DFT results

formula, case, method, remark, 0 K thermochemical threshold energy [eV]
electron-induced heterolytic cleavage WO2 → WO⁺ + O⁻ in the gas phase, -, PBE0-D3(BJ)//ωB97X-D3(BJ), not checked against measurements, 13.12
gas-phase dissociative ionization e⁻ + HtBu-amd → (CH3)2CNC(CH3)NHC(CH3)3 + CH3⁺ + 2 e⁻, "parent molecule: N,N'-di-tert-butylacetamidine", B2GP-PLYP-D3(BJ)//ωB97X-D3(BJ), this method's mean absolute error is over its lab check's limit, 12.88
CF2Cl⁺ formation from an isolated CF2ClCF2Cl molecule (e⁻ + CF2ClCF2Cl → CF2Cl + CF2Cl⁺ + 2e⁻), "parent molecule: 1,2-dichlorotetrafluoroethane", PBE0-D3(BJ)//ωB97X-D3(BJ), -, 12.06
gas-phase dissociative electron attachment e⁻ + NiCp(allyl) → NiCp + allyl⁻, -, PBE0-D3(BJ)//ωB97X-D3(BJ), not checked against measurements, 2.48